Relaxed structures from a DFT study of the etch step (*N)2Si(OH)2 + H2O(g) + H2O(g) → (*N)Si(OH)3 + *NH + H2O(g) (H2O breaking the Si-N back bond, with a second H2O as the proton's relay; once the site has reacted with 1 H2O) on amorphous Si3N4 with 4.3 NH2 and 4.3 NH per nm²

They can include metastable forms, forms that only their symmetry keeps from distorting, and reference structures, such as a clean host or a free molecule. Many lattices were held, and may come from another functional. Learned potentials proposed many of the starting structures, and made any amorphous part.

A slab (33 H, 45 N, 4 O and 31 Si atoms), relaxed in r2SCAN+rVV10 with the first 39 atoms held:
113
Lattice="10.7284 0 0 0.5929 10.8538 0 0 0 25" pbc="T T F"
H 2.188 4.547 6
H 5.754 2.33 6.18
H 10.494 4.261 6.169
H 3.997 7.335 6.398
H 6.981 8.052 6.418
H 3.483 2.948 6.589
H 6.258 10.457 6.727
H 5.228 4.859 6.786
Si 1.007 4.577 6.898
H 1.956 8.568 7.009
H 10.335 1.802 7.179
N 3.734 6.919 7.282
Si 5.192 1.868 7.478
N 3.711 2.662 7.536
N 8.811 6.255 7.483
H 2.967 10.382 7.474
N 5.474 0.144 7.553
H 8.732 0.884 7.606
H 11.187 8.916 7.608
N 0.959 6.191 7.706
Si 7.428 7.49 7.714
N 8.138 0.096 7.828
Si 4.791 5.75 7.882
Si 2.231 7.385 7.867
N 10.335 8.554 8.019
N 1.193 3.546 8.275
Si 10.277 6.88 8.401
N 3.258 10.443 8.433
Si 10.619 2.415 8.501
N 6.178 6.616 8.522
Si 6.697 0.455 8.707
N 6.376 2.136 8.839
Si 2.889 3.427 8.774
Si 9.291 9.658 8.783
Si 8.696 4.95 8.914
N 7.897 8.588 8.904
N 9.094 3.269 8.985
N 3.942 4.813 9.137
N 2.371 7.853 9.543
Si 2.257 0.79 9.62
N 0.537 1.136 9.552
Si 3.497 9.257 9.629
Si 7.487 3.029 9.843
N 9.807 5.987 9.779
N 7.285 4.745 9.905
N 3.027 2.279 10.034
N 4.993 8.627 10.004
Si 6.651 8.919 10.048
Si 6.452 6.215 10.217
N 7.113 10.53 10.345
N 9.653 10.516 10.316
Si 3.982 5.106 10.819
N 3.43 10.555 10.803
Si 10.53 0.269 10.898
H 0.268 3.693 10.946
Si 2.003 7.081 11.141
N 7.077 7.594 11.1
N 5.055 6.298 11.247
N 7.74 2.409 11.445
N 2.411 5.38 11.431
Si 10.048 5.734 11.431
N 4.706 3.776 11.544
Si 8.436 10.323 11.515
Si 3.688 2.461 11.629
N 10.293 4.04 11.59
Si 4.716 7.954 11.628
N 0.969 9.69 11.617
N 0.413 7.032 11.781
N 3.054 8.042 12.149
N 4.758 1.256 12.216
N 10.514 1.399 12.236
Si 9.356 2.741 12.246
Si 4.387 10.71 12.252
H 5.13 4.004 12.445
Si 10.661 8.569 12.433
N 8.986 8.852 12.38
Si 6.451 1.747 12.551
N 8.811 6.045 12.572
Si 7.946 7.499 12.557
N 5.276 9.289 12.594
N 2.366 2.79 12.766
Si 2.152 9.411 12.847
N 7.393 0.362 12.902
Si 2.287 4.545 12.991
Si 1.267 1.491 13.242
H 8.541 5.271 13.176
N 2.356 0.039 13.302
H 5.833 9.149 13.432
H 0.59 5.789 13.663
N 6.224 2.843 13.831
H 7.936 10.671 13.752
N 9.022 3.29 13.851
O 0.996 4.951 13.93
O 3.592 4.997 13.884
N 0.887 8.817 13.882
N 7.006 7.611 14.012
H 6.926 3.513 14.103
H 6.267 6.922 14.127
H 9.901 3.567 14.287
H 3.424 2.385 14.508
H 8.574 2.617 14.461
H 5.489 2.707 14.511
H 1.02 8.145 14.626
N 0.695 1.812 14.831
H 3.396 4.955 14.846
H 7.563 7.615 14.859
H 10.591 1.292 15.077
H 3.597 1.078 15.254
O 3.718 2.03 15.372
H 1.382 1.704 15.567
H 1.747 4.412 15.971
H 2.927 3.519 16.372
O 2.616 4.438 16.396

A slab (33 H, 45 N, 4 O and 31 Si atoms), relaxed in r2SCAN+rVV10 with the first 39 atoms held:
113
Lattice="10.7284 0 0 0.5929 10.8538 0 0 0 25" pbc="T T F"
H 2.188 4.547 6
H 5.754 2.33 6.18
H 10.494 4.261 6.169
H 3.997 7.335 6.398
H 6.981 8.052 6.418
H 3.483 2.948 6.589
H 6.258 10.457 6.727
H 5.228 4.859 6.786
Si 1.007 4.577 6.898
H 1.956 8.568 7.009
H 10.335 1.802 7.179
N 3.734 6.919 7.282
Si 5.192 1.868 7.478
N 3.711 2.662 7.536
N 8.811 6.255 7.483
H 2.967 10.382 7.474
N 5.474 0.144 7.553
H 8.732 0.884 7.606
H 11.187 8.916 7.608
N 0.959 6.191 7.706
Si 7.428 7.49 7.714
N 8.138 0.096 7.828
Si 4.791 5.75 7.882
Si 2.231 7.385 7.867
N 10.335 8.554 8.019
N 1.193 3.546 8.275
Si 10.277 6.88 8.401
N 3.258 10.443 8.433
Si 10.619 2.415 8.501
N 6.178 6.616 8.522
Si 6.697 0.455 8.707
N 6.376 2.136 8.839
Si 2.889 3.427 8.774
Si 9.291 9.658 8.783
Si 8.696 4.95 8.914
N 7.897 8.588 8.904
N 9.094 3.269 8.985
N 3.942 4.813 9.137
N 2.371 7.853 9.543
N 0.536 1.128 9.538
Si 2.249 0.782 9.615
Si 3.493 9.249 9.63
Si 7.488 3.032 9.842
N 9.81 5.978 9.776
N 7.289 4.744 9.901
N 2.997 2.282 10.04
N 4.996 8.639 10.005
Si 6.653 8.919 10.046
Si 6.451 6.211 10.21
N 7.121 10.53 10.345
N 9.658 10.522 10.315
Si 3.97 5.097 10.846
N 3.429 10.559 10.801
Si 10.538 0.27 10.883
H 0.374 3.716 11.057
N 7.075 7.595 11.094
N 5.06 6.297 11.222
Si 2.039 7.026 11.152
N 7.76 2.414 11.447
Si 10.061 5.734 11.425
N 4.794 3.756 11.471
N 2.445 5.353 11.538
Si 8.442 10.319 11.512
Si 3.774 2.456 11.552
N 10.336 4.051 11.634
Si 4.731 7.944 11.623
N 0.976 9.709 11.622
N 0.422 7.046 11.745
N 3.067 8.044 12.138
N 4.788 1.239 12.181
N 10.559 1.425 12.212
Si 9.374 2.758 12.245
Si 4.402 10.701 12.236
H 5.197 3.983 12.383
Si 10.666 8.575 12.412
N 8.989 8.849 12.367
Si 6.477 1.742 12.548
N 8.808 6.042 12.545
Si 7.948 7.494 12.545
N 5.291 9.286 12.588
Si 2.162 9.387 12.839
N 7.425 0.365 12.908
N 2.508 2.762 12.861
Si 1.258 1.426 13.245
H 8.584 5.295 13.198
H 0.768 6.144 13.242
N 2.373 0.022 13.305
Si 2.421 4.692 13.431
H 5.811 9.149 13.451
H 3.119 2.531 13.664
O 3.944 5.318 13.697
H 7.911 10.653 13.739
N 6.181 2.818 13.837
N 9.015 3.268 13.858
O 1.065 5.484 13.903
N 0.894 8.794 13.868
N 7.003 7.589 13.998
H 6.235 6.926 14.066
H 6.896 3.44 14.179
H 9.874 3.573 14.311
H 5.498 2.532 14.535
H 8.589 2.57 14.457
H 4.166 5.112 14.613
H 1.029 8.068 14.561
N 0.658 1.73 14.823
H 7.548 7.53 14.852
H 10.561 1.174 15.017
O 2.501 3.958 15.068
H 3.459 0.989 15.168
H 3.354 2.515 15.548
H 1.643 4.033 15.495
H 1.308 1.618 15.59
O 3.947 1.726 15.565

A slab (33 H, 45 N, 4 O and 31 Si atoms), relaxed in r2SCAN+rVV10 with the first 39 atoms held:
113
Lattice="10.7284 0 0 0.5929 10.8538 0 0 0 25" pbc="T T F"
H 2.188 4.547 6
H 5.754 2.33 6.18
H 10.494 4.261 6.169
H 3.997 7.335 6.398
H 6.981 8.052 6.418
H 3.483 2.948 6.589
H 6.258 10.457 6.727
H 5.228 4.859 6.786
Si 1.007 4.577 6.898
H 1.956 8.568 7.009
H 10.335 1.802 7.179
N 3.734 6.919 7.282
Si 5.192 1.868 7.478
N 3.711 2.662 7.536
N 8.811 6.255 7.483
H 2.967 10.382 7.474
N 5.474 0.144 7.553
H 8.732 0.884 7.606
H 11.187 8.916 7.608
N 0.959 6.191 7.706
Si 7.428 7.49 7.714
N 8.138 0.096 7.828
Si 4.791 5.75 7.882
Si 2.231 7.385 7.867
N 10.335 8.554 8.019
N 1.193 3.546 8.275
Si 10.277 6.88 8.401
N 3.258 10.443 8.433
Si 10.619 2.415 8.501
N 6.178 6.616 8.522
Si 6.697 0.455 8.707
N 6.376 2.136 8.839
Si 2.889 3.427 8.774
Si 9.291 9.658 8.783
Si 8.696 4.95 8.914
N 7.897 8.588 8.904
N 9.094 3.269 8.985
N 3.942 4.813 9.137
N 2.371 7.853 9.543
N 0.538 1.131 9.542
Si 2.254 0.783 9.617
Si 3.495 9.251 9.632
Si 7.491 3.031 9.843
N 9.81 5.975 9.772
N 7.288 4.742 9.901
N 3.001 2.285 10.043
N 4.996 8.635 10.003
Si 6.652 8.918 10.046
Si 6.45 6.21 10.209
N 7.119 10.53 10.345
N 9.655 10.527 10.315
Si 3.968 5.097 10.848
N 3.439 10.563 10.8
Si 10.539 0.27 10.883
H 0.382 3.714 11.061
Si 2.036 7.03 11.145
N 7.077 7.591 11.09
N 5.059 6.295 11.223
Si 10.061 5.731 11.419
N 7.766 2.416 11.452
N 4.784 3.758 11.485
N 2.442 5.358 11.538
Si 8.439 10.322 11.51
Si 3.769 2.453 11.563
N 10.336 4.048 11.626
Si 4.727 7.943 11.621
N 0.972 9.705 11.617
N 0.415 7.051 11.727
N 3.064 8.043 12.133
N 4.787 1.241 12.199
N 10.56 1.42 12.222
Si 9.384 2.754 12.246
Si 4.398 10.7 12.249
H 5.195 3.984 12.393
Si 10.66 8.574 12.405
N 8.983 8.85 12.365
N 8.809 6.042 12.539
Si 7.945 7.493 12.54
Si 6.478 1.743 12.554
N 5.294 9.282 12.586
Si 2.155 9.378 12.837
N 7.43 0.368 12.91
N 2.496 2.75 12.855
Si 1.267 1.401 13.246
H 8.58 5.298 13.191
H 0.747 6.164 13.216
N 2.362 0.005 13.297
Si 2.401 4.727 13.431
H 5.793 9.139 13.46
H 3.086 2.55 13.68
O 3.911 5.381 13.717
H 7.921 10.646 13.735
N 6.217 2.843 13.829
N 9.06 3.276 13.865
O 1.03 5.502 13.881
N 0.886 8.78 13.861
N 7 7.574 13.996
H 6.95 3.477 14.11
H 6.228 6.915 14.053
H 9.887 3.694 14.285
H 8.645 2.616 14.509
H 1.019 8.046 14.546
H 5.564 2.611 14.576
H 4.145 5.184 14.63
H 7.544 7.501 14.848
N 0.769 1.711 14.871
O 2.474 3.991 15.047
H 10.546 1.428 15.064
H 1.645 3.528 15.251
H 1.385 1.254 15.538
H 3.548 2.927 15.697
O 4.166 2.169 15.882
H 4.33 2.178 16.828

A slab (33 H, 45 N, 4 O and 31 Si atoms), relaxed in r2SCAN+rVV10 with the first 39 atoms held:
113
Lattice="10.7284 0 0 0.5929 10.8538 0 0 0 25" pbc="T T F"
H 2.188 4.547 6
H 5.754 2.33 6.18
H 10.494 4.261 6.169
H 3.997 7.335 6.398
H 6.981 8.052 6.418
H 3.483 2.948 6.589
H 6.258 10.457 6.727
H 5.228 4.859 6.786
Si 1.007 4.577 6.898
H 1.956 8.568 7.009
H 10.335 1.802 7.179
N 3.734 6.919 7.282
Si 5.192 1.868 7.478
N 3.711 2.662 7.536
N 8.811 6.255 7.483
H 2.967 10.382 7.474
N 5.474 0.144 7.553
H 8.732 0.884 7.606
H 11.187 8.916 7.608
N 0.959 6.191 7.706
Si 7.428 7.49 7.714
N 8.138 0.096 7.828
Si 4.791 5.75 7.882
Si 2.231 7.385 7.867
N 10.335 8.554 8.019
N 1.193 3.546 8.275
Si 10.277 6.88 8.401
N 3.258 10.443 8.433
Si 10.619 2.415 8.501
N 6.178 6.616 8.522
Si 6.697 0.455 8.707
N 6.376 2.136 8.839
Si 2.889 3.427 8.774
Si 9.291 9.658 8.783
Si 8.696 4.95 8.914
N 7.897 8.588 8.904
N 9.094 3.269 8.985
N 3.942 4.813 9.137
N 2.371 7.853 9.543
Si 2.26 0.79 9.612
N 0.543 1.147 9.561
Si 3.499 9.271 9.642
Si 7.498 3.023 9.843
N 9.824 5.956 9.779
N 7.288 4.738 9.904
N 3.082 2.248 9.962
N 4.99 8.631 10.012
Si 6.65 8.918 10.046
Si 6.457 6.207 10.206
N 7.114 10.53 10.338
N 9.65 10.522 10.307
N 3.432 10.575 10.815
Si 10.53 0.261 10.883
Si 3.976 5.097 10.86
Si 2.004 7.135 11.117
N 7.077 7.587 11.082
N 5.073 6.286 11.223
H 0.526 3.691 11.392
Si 10.071 5.712 11.439
Si 3.72 2.378 11.544
N 7.761 2.415 11.455
Si 8.428 10.34 11.505
N 4.663 3.752 11.581
Si 4.733 7.939 11.628
N 0.988 9.677 11.57
N 10.357 4.038 11.727
N 2.51 5.507 11.657
N 0.395 7.069 11.72
N 3.053 8.063 12.134
N 4.806 1.21 12.179
N 10.487 1.328 12.269
Si 9.38 2.709 12.282
N 8.957 8.861 12.342
Si 4.385 10.687 12.285
Si 10.626 8.608 12.374
Si 6.461 1.729 12.548
N 2.343 2.468 12.542
H 5.169 3.912 12.456
Si 7.936 7.498 12.537
N 8.818 6.051 12.555
N 5.31 9.267 12.59
N 7.431 0.373 12.918
Si 2.13 9.366 12.853
Si 1.281 1.323 13.212
H 8.532 5.295 13.168
H 2.727 2.944 13.361
Si 2.646 5.527 13.445
H 0.741 6.535 13.397
N 2.957 10.758 13.368
H 5.777 9.132 13.481
H 7.901 10.628 13.725
N 6.186 2.86 13.811
N 0.806 8.855 13.843
N 9.014 3.183 13.917
O 4.074 6.216 13.936
H 6.146 7.039 14.018
N 7.011 7.571 14.003
H 6.971 3.403 14.145
O 1.271 6.094 14.092
H 9.842 3.575 14.354
H 8.639 2.457 14.516
O 2.78 4.194 14.464
H 5.547 2.59 14.554
H 0.882 8.213 14.619
H 1.909 3.806 14.691
H 4.402 5.716 14.691
N 0.932 1.889 14.822
H 7.547 7.345 14.833
H 10.742 1.649 15.172
H 1.622 1.528 15.478
H 3.684 3.083 15.564
O 4.085 2.3 15.987
H 4.209 2.54 16.91

A slab (33 H, 45 N, 4 O and 31 Si atoms), relaxed in r2SCAN+rVV10 with the first 39 atoms held:
113
Lattice="10.7284 0 0 0.5929 10.8538 0 0 0 25" pbc="T T F"
H 2.188 4.547 6
H 5.754 2.33 6.18
H 10.494 4.261 6.169
H 3.997 7.335 6.398
H 6.981 8.052 6.418
H 3.483 2.948 6.589
H 6.258 10.457 6.727
H 5.228 4.859 6.786
Si 1.007 4.577 6.898
H 1.956 8.568 7.009
H 10.335 1.802 7.179
N 3.734 6.919 7.282
Si 5.192 1.868 7.478
N 3.711 2.662 7.536
N 8.811 6.255 7.483
H 2.967 10.382 7.474
N 5.474 0.144 7.553
H 8.732 0.884 7.606
H 11.187 8.916 7.608
N 0.959 6.191 7.706
Si 7.428 7.49 7.714
N 8.138 0.096 7.828
Si 4.791 5.75 7.882
Si 2.231 7.385 7.867
N 10.335 8.554 8.019
N 1.193 3.546 8.275
Si 10.277 6.88 8.401
N 3.258 10.443 8.433
Si 10.619 2.415 8.501
N 6.178 6.616 8.522
Si 6.697 0.455 8.707
N 6.376 2.136 8.839
Si 2.889 3.427 8.774
Si 9.291 9.658 8.783
Si 8.696 4.95 8.914
N 7.897 8.588 8.904
N 9.094 3.269 8.985
N 3.942 4.813 9.137
N 2.371 7.853 9.543
Si 2.259 0.787 9.617
N 0.542 1.144 9.552
Si 3.492 9.256 9.624
Si 7.483 3.031 9.846
N 9.808 5.972 9.779
N 7.286 4.749 9.907
N 3.045 2.267 10.012
N 4.992 8.626 9.983
Si 6.647 8.931 10.038
Si 6.448 6.217 10.22
N 7.109 10.537 10.34
N 9.646 10.546 10.307
Si 3.978 5.1 10.816
N 3.433 10.551 10.8
Si 10.528 0.282 10.892
H 0.309 3.707 11.104
Si 2.004 7.076 11.146
N 7.029 7.619 11.125
N 5.049 6.29 11.252
Si 10.038 5.762 11.439
N 7.728 2.422 11.457
N 4.728 3.759 11.507
N 2.423 5.381 11.463
Si 8.435 10.341 11.507
Si 3.693 2.451 11.602
Si 4.75 7.962 11.607
N 0.973 9.69 11.573
N 10.291 4.064 11.697
N 0.405 7.056 11.734
N 4.752 1.25 12.202
N 10.515 1.399 12.243
N 3.066 8.041 12.161
Si 9.331 2.72 12.283
N 8.99 8.866 12.34
Si 4.372 10.713 12.262
H 5.127 4.019 12.405
Si 10.661 8.577 12.402
Si 6.426 1.744 12.553
N 8.785 6.072 12.565
Si 7.935 7.537 12.569
N 5.257 9.293 12.605
N 2.352 2.782 12.687
Si 2.131 9.435 12.823
N 7.379 0.368 12.901
Si 2.319 4.49 13.008
Si 1.297 1.503 13.227
H 8.526 5.312 13.189
N 2.336 0.046 13.283
H 5.899 9.207 13.388
H 10.922 4.782 13.603
H 7.921 10.676 13.75
N 6.172 2.785 13.891
N 8.978 3.19 13.91
N 0.871 8.844 13.851
O 3.62 4.752 13.959
O 1.071 4.963 13.971
H 3.644 7.607 14.032
N 7.061 7.726 14.043
H 6.753 3.588 14.076
H 5.229 2.931 14.225
H 3.812 5.662 14.296
H 6.203 7.227 14.259
H 8.314 2.6 14.401
H 9.848 3.124 14.449
H 0.961 8.208 14.634
N 0.755 1.898 14.817
O 3.996 7.23 14.863
H 7.637 7.758 14.875
H 0.18 1.169 15.229
H 1.31 5.98 15.346
H 3.212 7.158 15.447
H 1.511 2.107 15.46
O 1.539 6.681 16
H 1.387 6.297 16.867

A slab (33 H, 45 N, 4 O and 31 Si atoms), relaxed in r2SCAN+rVV10 with the first 39 atoms held:
113
Lattice="10.7284 0 0 0.5929 10.8538 0 0 0 25" pbc="T T F"
H 2.188 4.547 6
H 5.754 2.33 6.18
H 10.494 4.261 6.169
H 3.997 7.335 6.398
H 6.981 8.052 6.418
H 3.483 2.948 6.589
H 6.258 10.457 6.727
H 5.228 4.859 6.786
Si 1.007 4.577 6.898
H 1.956 8.568 7.009
H 10.335 1.802 7.179
N 3.734 6.919 7.282
Si 5.192 1.868 7.478
N 3.711 2.662 7.536
N 8.811 6.255 7.483
H 2.967 10.382 7.474
N 5.474 0.144 7.553
H 8.732 0.884 7.606
H 11.187 8.916 7.608
N 0.959 6.191 7.706
Si 7.428 7.49 7.714
N 8.138 0.096 7.828
Si 4.791 5.75 7.882
Si 2.231 7.385 7.867
N 10.335 8.554 8.019
N 1.193 3.546 8.275
Si 10.277 6.88 8.401
N 3.258 10.443 8.433
Si 10.619 2.415 8.501
N 6.178 6.616 8.522
Si 6.697 0.455 8.707
N 6.376 2.136 8.839
Si 2.889 3.427 8.774
Si 9.291 9.658 8.783
Si 8.696 4.95 8.914
N 7.897 8.588 8.904
N 9.094 3.269 8.985
N 3.942 4.813 9.137
N 2.371 7.853 9.543
Si 2.259 0.786 9.616
N 0.544 1.148 9.559
Si 3.488 9.257 9.627
Si 7.483 3.029 9.844
N 9.807 5.981 9.785
N 7.285 4.748 9.906
N 3.058 2.259 9.998
N 4.99 8.633 9.983
Si 6.645 8.934 10.034
Si 6.448 6.216 10.22
N 7.114 10.536 10.341
N 9.651 10.545 10.304
Si 3.984 5.095 10.816
N 3.425 10.552 10.807
Si 10.53 0.278 10.894
H 0.277 3.69 11.017
N 7.009 7.629 11.133
Si 2.01 7.077 11.151
N 5.048 6.289 11.25
N 7.732 2.399 11.444
N 4.756 3.751 11.481
N 2.427 5.38 11.472
Si 10.052 5.743 11.451
Si 8.442 10.337 11.503
Si 3.726 2.44 11.575
N 10.28 4.043 11.634
Si 4.764 7.963 11.609
N 0.973 9.688 11.578
N 0.418 7.041 11.755
N 4.767 1.235 12.188
N 3.073 8.046 12.161
N 10.513 1.4 12.251
Si 9.337 2.733 12.254
N 8.996 8.857 12.327
Si 4.37 10.713 12.267
H 5.154 4.008 12.38
Si 10.665 8.567 12.406
N 8.775 6.064 12.547
Si 6.438 1.73 12.553
Si 7.941 7.531 12.562
N 5.243 9.292 12.625
N 2.388 2.767 12.654
Si 2.131 9.435 12.829
N 7.4 0.361 12.906
Si 2.345 4.469 12.995
Si 1.308 1.516 13.191
H 8.513 5.308 13.173
N 2.327 0.056 13.295
H 5.937 9.227 13.363
H 7.926 10.657 13.746
N 6.17 2.755 13.898
N 8.92 3.249 13.851
O 3.685 4.743 13.9
N 0.872 8.842 13.856
O 1.071 4.791 14.003
H 3.687 7.616 14.041
N 7.077 7.736 14.041
H 6.778 3.536 14.091
H 5.22 2.94 14.191
H 3.858 5.647 14.26
H 6.22 7.243 14.268
H 8.435 2.587 14.445
H 9.711 3.626 14.355
H 0.872 3.922 14.442
H 0.966 8.198 14.633
N 0.826 2.055 14.785
O 4.018 7.214 14.869
H 7.662 7.771 14.866
H 10.719 1.596 15.133
H 1.329 5.93 15.275
H 3.218 7.125 15.428
H 1.569 1.894 15.46
O 1.537 6.638 15.934
H 1.377 6.252 16.799

A slab (33 H, 45 N, 4 O and 31 Si atoms), relaxed in r2SCAN+rVV10 with the first 39 atoms held:
113
Lattice="10.7284 0 0 0.5929 10.8538 0 0 0 25" pbc="T T F"
H 2.188 4.547 6
H 5.754 2.33 6.18
H 10.494 4.261 6.169
H 3.997 7.335 6.398
H 6.981 8.052 6.418
H 3.483 2.948 6.589
H 6.258 10.457 6.727
H 5.228 4.859 6.786
Si 1.007 4.577 6.898
H 1.956 8.568 7.009
H 10.335 1.802 7.179
N 3.734 6.919 7.282
Si 5.192 1.868 7.478
N 3.711 2.662 7.536
N 8.811 6.255 7.483
H 2.967 10.382 7.474
N 5.474 0.144 7.553
H 8.732 0.884 7.606
H 11.187 8.916 7.608
N 0.959 6.191 7.706
Si 7.428 7.49 7.714
N 8.138 0.096 7.828
Si 4.791 5.75 7.882
Si 2.231 7.385 7.867
N 10.335 8.554 8.019
N 1.193 3.546 8.275
Si 10.277 6.88 8.401
N 3.258 10.443 8.433
Si 10.619 2.415 8.501
N 6.178 6.616 8.522
Si 6.697 0.455 8.707
N 6.376 2.136 8.839
Si 2.889 3.427 8.774
Si 9.291 9.658 8.783
Si 8.696 4.95 8.914
N 7.897 8.588 8.904
N 9.094 3.269 8.985
N 3.942 4.813 9.137
N 2.371 7.853 9.543
Si 2.257 0.788 9.621
N 0.538 1.145 9.557
Si 3.49 9.257 9.626
N 9.808 5.971 9.773
Si 7.482 3.033 9.851
N 7.284 4.751 9.904
N 3.041 2.27 10.018
N 4.991 8.627 9.985
Si 6.643 8.931 10.029
Si 6.442 6.215 10.219
N 7.107 10.534 10.342
N 9.644 10.539 10.308
Si 3.975 5.095 10.821
N 3.425 10.548 10.802
Si 10.523 0.286 10.899
H 0.304 3.68 11.045
Si 2.008 7.079 11.134
N 7.014 7.626 11.133
N 5.046 6.288 11.253
N 2.415 5.385 11.449
Si 10.061 5.743 11.427
N 7.721 2.434 11.468
N 4.721 3.761 11.53
Si 8.434 10.32 11.506
Si 3.68 2.456 11.619
Si 4.763 7.963 11.613
N 0.962 9.694 11.585
N 10.307 4.046 11.657
N 0.409 7.054 11.713
N 4.743 1.244 12.201
N 3.067 8.046 12.152
N 10.507 1.397 12.253
Si 9.339 2.73 12.281
N 8.994 8.85 12.346
Si 4.355 10.714 12.272
H 5.094 4.013 12.442
Si 10.666 8.56 12.399
N 8.795 6.046 12.538
Si 6.422 1.737 12.553
Si 7.955 7.51 12.553
N 2.339 2.8 12.698
N 5.214 9.281 12.658
Si 2.124 9.436 12.826
N 7.335 0.328 12.885
Si 2.248 4.515 12.999
Si 1.289 1.513 13.249
H 8.565 5.291 13.182
H 6.038 9.309 13.244
N 2.321 0.048 13.286
H 10.876 4.808 13.722
H 8.038 10.741 13.786
N 6.195 2.752 13.906
N 9.01 3.226 13.902
H 3.496 7.595 13.905
N 0.88 8.8 13.851
O 3.571 4.822 13.951
O 1.051 5.029 13.973
N 7.058 7.64 14.031
H 6.697 3.608 14.073
H 6.298 6.98 14.163
H 8.287 2.705 14.386
H 3.653 5.707 14.366
H 5.346 2.677 14.458
H 9.869 3.103 14.453
H 1.035 8.079 14.545
N 0.771 1.919 14.834
O 3.753 7.365 14.83
H 7.646 7.616 14.857
H 4.464 7.986 15.028
H 3.57 3.587 15.216
H 0.213 1.196 15.277
H 1.561 2.145 15.437
O 3.644 2.783 15.775
H 3.853 3.107 16.656

A slab (33 H, 45 N, 4 O and 31 Si atoms), relaxed in r2SCAN+rVV10 with the first 39 atoms held:
113
Lattice="10.7284 0 0 0.5929 10.8538 0 0 0 25" pbc="T T F"
H 2.188 4.547 6
H 5.754 2.33 6.18
H 10.494 4.261 6.169
H 3.997 7.335 6.398
H 6.981 8.052 6.418
H 3.483 2.948 6.589
H 6.258 10.457 6.727
H 5.228 4.859 6.786
Si 1.007 4.577 6.898
H 1.956 8.568 7.009
H 10.335 1.802 7.179
N 3.734 6.919 7.282
Si 5.192 1.868 7.478
N 3.711 2.662 7.536
N 8.811 6.255 7.483
H 2.967 10.382 7.474
N 5.474 0.144 7.553
H 8.732 0.884 7.606
H 11.187 8.916 7.608
N 0.959 6.191 7.706
Si 7.428 7.49 7.714
N 8.138 0.096 7.828
Si 4.791 5.75 7.882
Si 2.231 7.385 7.867
N 10.335 8.554 8.019
N 1.193 3.546 8.275
Si 10.277 6.88 8.401
N 3.258 10.443 8.433
Si 10.619 2.415 8.501
N 6.178 6.616 8.522
Si 6.697 0.455 8.707
N 6.376 2.136 8.839
Si 2.889 3.427 8.774
Si 9.291 9.658 8.783
Si 8.696 4.95 8.914
N 7.897 8.588 8.904
N 9.094 3.269 8.985
N 3.942 4.813 9.137
N 2.371 7.853 9.543
Si 2.256 0.79 9.621
N 0.537 1.14 9.559
Si 3.497 9.259 9.629
Si 7.488 3.026 9.845
N 9.81 5.982 9.779
N 7.286 4.744 9.907
N 3.039 2.274 10.021
N 4.992 8.624 10.005
Si 6.651 8.92 10.049
Si 6.455 6.217 10.218
N 7.112 10.531 10.345
N 9.652 10.522 10.317
Si 3.984 5.113 10.813
N 3.431 10.554 10.802
Si 10.531 0.269 10.908
H 0.273 3.682 10.987
Si 2 7.086 11.143
N 7.079 7.595 11.101
N 5.059 6.298 11.257
N 7.735 2.403 11.447
N 2.421 5.389 11.437
Si 10.035 5.728 11.431
N 4.712 3.774 11.528
Si 8.435 10.33 11.516
Si 3.684 2.46 11.616
N 10.292 4.036 11.623
Si 4.714 7.96 11.63
N 0.967 9.677 11.608
N 0.408 7.022 11.791
N 4.748 1.258 12.207
N 3.052 8.038 12.161
N 10.516 1.388 12.257
Si 9.35 2.726 12.267
Si 4.372 10.715 12.264
H 5.161 4.036 12.399
Si 10.656 8.568 12.437
N 8.983 8.857 12.381
Si 6.435 1.736 12.549
N 8.796 6.042 12.567
Si 7.945 7.504 12.559
N 5.274 9.296 12.594
N 2.347 2.802 12.708
N 7.389 0.367 12.909
Si 2.143 9.418 12.851
Si 2.285 4.52 12.974
H 8.554 5.279 13.196
N 2.34 0.043 13.293
Si 1.289 1.511 13.257
H 0.615 5.853 13.489
H 5.799 9.153 13.452
H 7.908 10.668 13.751
N 6.194 2.768 13.897
N 8.98 3.258 13.87
O 1.062 5.099 13.914
N 0.879 8.821 13.882
O 3.608 4.819 13.951
N 7.019 7.626 14.022
H 6.846 3.51 14.113
H 5.25 2.994 14.17
H 6.305 6.919 14.171
H 9.865 3.46 14.338
H 8.511 2.566 14.446
H 3.415 5.51 14.623
H 1.011 8.177 14.651
N 0.773 1.944 14.828
H 7.585 7.68 14.861
H 0.115 1.308 15.261
H 3.499 3.591 15.359
H 1.52 2.168 15.48
H 1.743 5.698 15.615
O 2.488 6.052 16.133
O 3.292 3.177 16.219
H 3.987 2.528 16.366
H 2.731 5.317 16.713
